r2SCAN run on intermetallic Ru4RhPt [P-6m2] finished: basal-plane ρe-ph at 300 K = 11.29 micro-ohm cm, 300 K lattice-scattering resistivity along c = 17.14 micro-ohm cm, λe-ph = 0.538, electron mean free path at 300 K = 4.753 nm
r2SCAN run on lanthanum ruthenium zinc boride (LaRuZnB2) [I-4m2] finished: basal-plane ρe-ph at 300 K = 36.30 micro-ohm cm, 300 K lattice-scattering resistivity along c = 76.67 micro-ohm cm, λe-ph = 0.759, electron mean free path at 300 K = 2.757 nm
r2SCAN run on Ti2MoAlC2 [P3m1] finished: basal-plane ρe-ph at 300 K = 35.79 micro-ohm cm, 300 K lattice-scattering resistivity along c = 88.63 micro-ohm cm, λe-ph = 0.354, electron mean free path at 300 K = 5.368 nm
r2SCAN run on C2 Ge1 Mg1 Mo4 [P-6m2] finished: basal-plane ρe-ph at 300 K = 25.33 micro-ohm cm, 300 K lattice-scattering resistivity along c = 335.8 micro-ohm cm, λe-ph = 0.629, electron mean free path at 300 K = 3.586 nm